First-principles data

We ran HSE06 on In vacancy in InAlTe3 [Cc] and found that its transition level ε(0/+) measured from the VBM is 0.38 eV, its transition level ε(0/+) measured down from the CBM is 1.22 eV, its transition level ε(−/0) measured from the VBM is 0.48 eV, its transition level ε(−/0) measured down from the CBM is 1.12 eV, its transition level ε(2−/−) measured from the VBM is 1.16 eV and its transition level ε(2−/−) measured down from the CBM is 0.44 eV. We ran HSE06 on Si$_{P}$ in monoclinic Ca$_3$Ge$_2$P$_4$ [P2$_1$/c] (at (0.49, 0.2, 0.77) on a 4e lattice site) and found that its transition level ε(−/0) measured from the VBM is 0.46 eV and its transition level ε(−/0) measured down from the CBM is 0.91 eV. We ran PBE0 on the Zr$_{Ga}$–O$_{i}$ pair in β-Ga$_2$O$_3$ [C2/m] and found that its transition level ε(+/2+) measured from the VBM is 1.25 eV and its transition level ε(−/+) measured from the VBM is 2.82 eV. We ran HSE06 on interstitial Li in rock-salt YN [Fm-3m] and found that its transition level ε(0/+) measured from the VBM is 1.10 eV and its transition level ε(0/+) measured down from the CBM is 0.00 eV. We ran PBE0 on P$_{Ge}$ in alpha-quartz GeO$_2$ [P3$_1$21] (remark: the host may rearrange around P_Ge(-1)) and found that its transition level ε(−/+) measured from the VBM is 5.74 eV. We ran HSE06 on V$_{Zr}$ in rhombohedral Sr$_2$Zr$_7$O$_{16}$ [R$\bar{3}$] (Wyckoff position 18f (0.0, 0.37, 0.89)) and found that its transition level ε(−/+) measured from the VBM is 1.65 eV and its transition level ε(−/+) measured down from the CBM is 4.02 eV. We ran r2SCAN+rVV10 with HSE06 band edges on I on Se's site in beta-InSe [P63/mmc] and found that its transition level ε(0/+) measured from the VBM is 1.18 eV and its transition level ε(0/+) measured down from the CBM is 0.02 eV. When the C$_{Al}$–V$_{Al}$ pair in α-Al$_2$O$_3$ [R$\bar{3}$c] is calculated with PBE0 (remark: C_Al–v_Al(-3) may not be converged; C_Al–v_Al(-4) may not be converged), the transition level ε(4−/3−) measured from the VBM is 6.91 eV. We ran HSE06 on Cu$_{i}$ in tetragonal WO$_3$ [P$\bar{4}$2$_1$m] (remark: The perfect crystal gains by a distortion that a defect or a carrier set off in another calculation, so it is probably unstable at 0 K, and these numbers are for the undistorted form) and found that its transition level ε(2+/3+) measured from the VBM is 0.19 eV, its transition level ε(2+/3+) measured down from the CBM is 2.28 eV, its transition level ε(+/2+) measured from the VBM is 2.15 eV, its transition level ε(+/2+) measured down from the CBM is 0.33 eV, its transition level ε(0/+) measured from the VBM is 2.47 eV and its transition level ε(0/+) measured down from the CBM is 0.01 eV. We ran r2SCAN with HSE06 band edges on H$_{i}$ in rhombohedral ordered ZnSe$_{0.25}$S$_{0.75}$ [R3m] and found that its transition level ε(−/+) measured from the VBM is 1.67 eV and its transition level ε(−/+) measured down from the CBM is 1.05 eV. When V$_{O}$ in orthorhombic Ba$_5$P$_2$O$_2$ [Ima2] (4a (0, 0, 0.4)) is calculated with HSE06, the transition level ε(+/2+) measured from the VBM is 0.52 eV, the transition level ε(+/2+) measured down from the CBM is 1.35 eV, the transition level ε(0/+) measured from the VBM is 1.56 eV, the transition level ε(0/+) measured down from the CBM is 0.31 eV, the transition level ε(−/0) measured from the VBM is 1.76 eV and the transition level ε(−/0) measured down from the CBM is 0.10 eV. We ran r2SCAN with HSE06 band edges on Zn$_{Sn}$ in tetragonal BeZnSn$_2$As$_4$ [I$\bar{4}$] (site 2b, x/a = 0, y/b = 0, z/c = 0.5) (remark: further charges may be stable) and found that its transition level ε(−/0) measured from the VBM is 0.03 eV, its transition level ε(−/0) measured down from the CBM is 1.12 eV, its transition level ε(2−/−) measured from the VBM is 0.10 eV and its transition level ε(2−/−) measured down from the CBM is 1.05 eV.